Simulation summary

With vdW-DF-cx, we obtain for Ti2CaBaO6 (P4mm) (remark: doubtful) a direction-averaged hole mass mh (harmonic mean) of 1.345 m0.
With HSE06+D3(BJ), we obtain for CuSe2Cl (P21/c) (remark: doubtful) a direction-averaged hole mass mh (harmonic mean) of 1.066 m0.
Calculations on GaAlLi2SeTe3 (P1) with TASK yield a direction-averaged hole mass mh (harmonic mean) of 0.523 m0.
Calculations on Cd4Te2SSe (Cm) with LAK yield a direction-averaged hole mass mh (harmonic mean) of 0.335 m0.
With r2SCAN+D3(BJ), we obtain for a two-dimensional crystal of Zr4S7Se (Cm) (2-layer-thick film) a direction-averaged hole mass mh (harmonic mean) of 0.277 m0.
With r2SCAN, we obtain for Cu4Ga3YO8 (C2/m) (remark: doubtful) a direction-averaged hole mass mh (harmonic mean) of 3.594 m0.
Calculations on ilmenite-type zinc metagermanate (R-3) with r2SCAN yield a direction-averaged hole mass mh (harmonic mean) of 2.030 m0.
With TM, we obtain for Ag2MgGeO4 (I-4) (remark: doubtful: the gap is so narrow that the bands may be inverted) a direction-averaged hole mass mh (harmonic mean) of 2.555 m0.
Calculations on Hf2Sn3S9Se (Cm) with TASK yield a direction-averaged hole mass mh (harmonic mean) of 1.062 m0.
With PBEsol, we obtain for V2OH2F2 (C2/c) (remark: doubtful: two programs disagree under PBEsol) a direction-averaged hole mass mh (harmonic mean) of 4.618 m0.
Calculations on a two-dimensional crystal of cadmium dichloride (R-3m) (2-layer-thick film) with PBEsol+D3(BJ) (remark: doubtful) yield a direction-averaged hole mass mh (harmonic mean) of 1.091 m0.
With r2SCAN, we obtain for BeSr3N2O (P4/mmm) a direction-averaged hole mass mh (harmonic mean) of 0.745 m0.
With r2SCAN+D3(BJ), we obtain for a two-dimensional crystal of Bi2Sb4S3Te6 (Cm) (1-layer-thick film) a direction-averaged hole mass mh (harmonic mean) of 0.255 m0.
With rVV10, we obtain for a two-dimensional crystal of bismuth selenide iodide (P21/m) (1-layer-thick film) a direction-averaged hole mass mh (harmonic mean) of 0.978 m0.
Calculations on YFrO2 (P63/mmc) with r2SCAN yield a direction-averaged hole mass mh (harmonic mean) of 0.924 m0.
Calculations on KGeO6I (P312) with TM (remark: doubtful) yield a direction-averaged hole mass mh (harmonic mean) of 4.985 m0.